At the hybrid DFT (HSE06) level, a complex of an O vacancy and 2 substitutional Al (replacing 2 neighboring Hf) close to the amorphous HfO2/amorphous InGaZn4O7 interface (0.2 Å from interface 1 on the amorphous HfO2 side) (remark: one site in one model; the defect moves or rebonds away from this site; a lower structure may be missing; includes a wider rearrangement of the stack; a hybrid's energy for a metal is a doubtful reference; not checked against measurements) shows a passivation reaction energy (negative if exothermic) exchanging atoms with fcc Al and hcp Hf (Fermi level at mid-gap of amorphous InGaZn4O7) of 8.37 eV. At the hybrid DFT (HSE06) level, an O vacancy with 2 Al in place of 2 Hf beside it near the interface of monoclinic HfO2(001) on amorphous SiO2 (0.7 Å from interface 1, on the monoclinic HfO2 side) (remark: one site in one model; a hybrid's energy for a metal is a doubtful reference; not checked against measurements) shows a passivation reaction energy (negative if exothermic) exchanging atoms with fcc Al and hcp Hf (Fermi level at mid-gap of monoclinic HfO2) of 3.76 eV.